Simulation summary

DFT (r2SCAN) run on InGaZnO4 in the amorphous state, O atom (bonded to 1 In, 1 Ga and 2 Zn; 3.33 Å from the defect) at interstitial H (charge -1; as H on metal; nearest metals Zn at 1.7 Å, Zn at 1.7 Å, In at 2.6 Å, Ga at 3.3 Å and Zn at 3.3 Å) (remark: not checked against measurements; a learned potential made the glass; usually not the lowest form at this charge; without the cell's charged background, about 0.2 eV higher per unit of positive charge; with the core hole its sign may differ) finished: initial-state O 1s core-level shift (CLS) from the mean O binding energy in the defect-free film = -0.07 eV, O 1s binding energy shift without final-state effects, relative to the same atom in the absence of the defect = 0.10 eV